First-principles data

tetragonal In₂Al₅P₇ [I4̄m2] / PBEsol / single-crystal elastic constant C13: 62.59 GPa / single-crystal elastic constant C33: 115.0 GPa / single-crystal elastic constant C44: 53.22 GPa / Poisson's ratio νH in the Hill approximation: 0.283 / hardness (Vickers, empirical estimate): 6.193 GPa / polycrystalline longitudinal elastic wave velocity vl: 6.542 km/s
GeSn2S6 [R-3] / rVV10 / single-crystal elastic constant C13: 16.02 GPa / single-crystal elastic constant C33: 33.46 GPa / single-crystal elastic constant C44: 9.68 GPa / Poisson's ratio νH in the Hill approximation: 0.263
tetragonal HfTiAgCu [P4mm] / PBEsol / single-crystal elastic constant C13: 112.2 GPa / single-crystal elastic constant C33: 189.7 GPa / single-crystal elastic constant C44: 85.82 GPa / ħω_p (directional average): 4.334 eV / ħω_p,ab: 4.547 eV / unscreened plasma frequency along c: 3.871 eV
tetragonal CaRuGa₂ [P4/mmm] / HSE06 / single-crystal elastic constant C13: 56.80 GPa / single-crystal elastic constant C33: 133.4 GPa / single-crystal elastic constant C44: 64.39 GPa / Poisson's ratio νH in the Hill approximation: 0.229 / polycrystalline longitudinal elastic wave velocity vl: 5.122 km/s / aggregate shear-wave velocity VS: 3.035 km/s
MgPb2S2Se [I4/mmm] / PBEsol / single-crystal elastic constant C13: 21.63 GPa / single-crystal elastic constant C33: 121.3 GPa / single-crystal elastic constant C44: 6.84 GPa / median optical transition energy E_med: 3.270 eV / Poisson's ratio νH in the Hill approximation: 0.331
tetragonal IrNiCu [I4mm] / HSE06 / single-crystal elastic constant C13: 176.3 GPa / single-crystal elastic constant C33: 234.1 GPa / single-crystal elastic constant C44: 117.1 GPa / Poisson's ratio νH in the Hill approximation: 0.325 / polycrystalline longitudinal elastic wave velocity vl: 4.835 km/s / aggregate shear-wave velocity VS: 2.463 km/s
K2Ca2PAs [P4mm] / PBEsol / single-crystal elastic constant C13: 18.28 GPa / single-crystal elastic constant C33: 40.40 GPa / single-crystal elastic constant C44: 6.20 GPa / Poisson's ratio νH in the Hill approximation: 0.299 / polycrystalline longitudinal elastic wave velocity vl: 4.125 km/s / aggregate shear-wave velocity VS: 2.207 km/s
rhombohedral Na₄SrAs₂ [R3̄m] / PBEsol / single-crystal elastic constant C13: 13.99 GPa / single-crystal elastic constant C33: 45.77 GPa / single-crystal elastic constant C44: 15.84 GPa / Poisson's ratio νH in the Hill approximation: 0.252 / polycrystalline longitudinal elastic wave velocity vl: 4.080 km/s / aggregate shear-wave velocity VS: 2.349 km/s
rhombohedral AlSnS₂ [R3̄m] / PBEsol / single-crystal elastic constant C13: 19.46 GPa / single-crystal elastic constant C33: 227.7 GPa / single-crystal elastic constant C44: 8.64 GPa / ħω_p (directional average): 4.368 eV / ħω_p,ab: 4.837 eV / unscreened plasma frequency along c: 3.234 eV
trigonal TeAsBr [P3m1] / HSE06+D3(BJ) / single-crystal elastic constant C13: 18.01 GPa / single-crystal elastic constant C33: 45.12 GPa / single-crystal elastic constant C44: 19.50 GPa / Poisson's ratio νH in the Hill approximation: 0.233
rhombohedral Ni₄Cu₃ [R3] / PBEsol / single-crystal elastic constant C13: 121.8 GPa / single-crystal elastic constant C33: 362.9 GPa / single-crystal elastic constant C44: 72.83 GPa / largest on-site spin moment: 0.364 μB / Poisson's ratio νH in the Hill approximation: 0.321 / polycrystalline longitudinal elastic wave velocity vl: 5.776 km/s
tetragonal HfPd₂Ag [I4/mmm] / PBEsol / single-crystal elastic constant C13: 146.7 GPa / single-crystal elastic constant C33: 264.6 GPa / single-crystal elastic constant C44: 95.11 GPa / Poisson's ratio νH in the Hill approximation: 0.320 / polycrystalline longitudinal elastic wave velocity vl: 4.644 km/s / aggregate shear-wave velocity VS: 2.389 km/s